DFT results

The ligand transfer F* + Ga(NMe2)3 → NMe2* + GaF(NMe2)2, which hands NMe2 to a top La atom (originally bonded to 9 F) on (0001) surface of LaF3 (surface area of 1.33 nm² per cell) was studied in transition-state theory on HSE06-D3(BJ)//r²SCAN+rVV10 (remark: r2SCAN+rVV10 missed its lab check on barriers; a higher saddle may lie on the way; a lower path may exist; the products lie above the transition state), where its log10 k_ads→TS (s⁻¹) at 150 °C, adsorbed state as reactant equals -6.5, its log10 k_ads→TS (s⁻¹) at 250 °C, adsorbed state as reactant equals -2.7 and its log10 k_ads→TS (s⁻¹) at 350 °C, adsorbed state as reactant equals -0.2.

Within transition-state theory on r²SCAN+rVV10, the reaction TiCl4 → TiCl3* + Cl* (dissociative adsorption) on adsorbate-free Co(0001) (A = 0.84 nm² per surface cell) (remark: this method missed its lab check on barriers) is found to have a log10 k_ads→TS (k in s⁻¹) at 100 °C of 10.2, a log10 k_ads→TS (k in s⁻¹) at 200 °C of 10.8, a log10 k_ads→TS (k in s⁻¹) at 300 °C of 11.1 and a log10 k_ads→TS (k in s⁻¹) at 400 °C of 11.4.